Calculated properties

| Compound | Space group | Method | E_f [eV per atom] | measured |
|---|---|---|---|---|
| orthorhombic SrSiO3 | P2_12_12_1, No. 19 | DFT (r2SCAN) | -3.23 | SrSiO3 (C2/c): formation enthalpy = -390.09 kcal/mol, or -3.3832 eV/atom (298 K) |
| TiNb3N6 | P21/m | DFT (r2SCAN) | -1.12 | - |